Formula	Case	Functional	Remark	Result
α-quartz SiO₂ (101̄0) slab, vicinal silanol coverage 7.6 nm⁻²	etch step (*O)2SiF2 + HF(g) → (*O)SiF3 + *OH (HF breaking the Si-O back bond; once the site has reacted with 1 HF), 1.31 nm² cell	transition-state theory on RPBE//r²SCAN+rVV10	r2SCAN+rVV10 missed its lab check on barriers	log₁₀ of the barrier-crossing rate (s⁻¹ per free site) from the gas phase at 250 °C and 1 Torr -9.6; log₁₀ of the barrier-crossing rate (s⁻¹ per free site) from the gas phase at 600 °C and 1 Torr -4.8; log10 of the elementary-step rate constant in s⁻¹ from the adsorbed state at T = 25 °C -15.4; log10 of the elementary-step rate constant in s⁻¹ from the adsorbed state at T = 250 °C -3.5; log10 of the elementary-step rate constant in s⁻¹ from the adsorbed state at T = 600 °C 2.9
SiH₃SiH₂(ads) on Si-terminated t-MoSi₂(112) (O precoverage = 7.3 nm⁻²)	1.24 nm² cell	rev-vdW-DF2	this method missed its lab check on clean surfaces; the surface itself rearranges; the layer rearranges into a lower form than its reference; may include a further rebuilding of the surface	E_form using SiH₄ gas and H₂ gas as references -0.87 eV; change in adsorption energy relative to the clean surface (positive = weaker binding) 0.04 eV